First-principles data

TaMo$_2$CrN$_4$ (P-6m2) | GGA-PBE | density of states within about 0.2 eV of the Fermi level 0.466 states/eV per atom
In$_4$Al$_2$NSb$_5$ (P3m1) | MACE-MPA-0 (machine-learned potential) | volume 31 Å³/atom
ordered In$_{0.5}$Ga$_{0.5}$S$_{0.5}$Se$_{0.5}$, 2D sheet, +2% uniaxial strain along the shortest lattice vector, other dimensions fixed | PBEsol+D3(BJ) (remark: doubtful) | electron affinity 4.4 eV
ordered AlAs$_{0.5}$Sb$_{0.5}$ (R3m), +3% strain applied along the [11-20] axis | DFT-LDA | lowest optical phonon at the zone centre (negative if imaginary) 57.84 cm⁻¹
ordered Mg$_{0.5}$Cd$_{0.25}$Zn$_{0.25}$Te (R3m) | MACE-MPA-0 (machine-learned potential) (remark: without LO-TO splitting) | highest zone-center phonon 254 cm-1
SrPtSb (P-6m2), -0.75% isotropic strain within the (0001) plane | PET-OMat-S (machine-learned potential) | lowest optical phonon at the zone centre (negative if imaginary) 40.54 cm⁻¹
ordered Rb$_{0.5}$K$_{0.5}$SbO$_3$ (P4/mmm) | MACE-MPA-0 (machine-learned potential) | volume 13 Å³/atom
Ga2Al3P3As2 (R3m), -1.5% biaxial strain in the (0001) plane | PET-OMat-S (machine-learned potential) | energy relative to the unstrained cell 5.309 meV/atom | mean in-plane stress, positive in tension -2.640 GPa
CuBiTe2 (P3m1) | GGA-PBE | volume 34 Å³/atom
Au$_9$Ag$_2$CuIn$_3$ (P3m1) | GGA-PBE | density of states within about 0.4 eV of the Fermi level 0.327 states/eV per atom
L12 Pd$_3$Sn (Pm-3m), +1% strain applied along the [111] axis | rev-vdW-DF2 | energy relative to the unstrained cell 0.972 meV/atom | uniaxial stress, positive in tension 1.944 GPa
GeSi3O8 (P2/m), +2% biaxial strain in the (001) plane, other dimensions held | PET-OMat-S (machine-learned potential) | energy relative to the unstrained cell 13.37 meV/atom | mean in-plane stress, positive in tension 12.13 GPa
CaCu5-type LaCo$_5$ (P6/mmm), -0.8% isotropic strain within the (11-20) plane | GGA-PBEsol | strain normal to the (11-20) plane 1.126 %
ordered Hf$_{0.5}$Ti$_{0.5}$Si$_2$ (Amm2) | PW91 | volume 16 Å³/atom
Hf3CN2 (C2/m), -3% biaxial strain in the (001) plane | r²SCAN | calculated band gap 0.0 eV
TaNb2VO10 (Pm) | GLLB-SC | calculated band gap 3.1 eV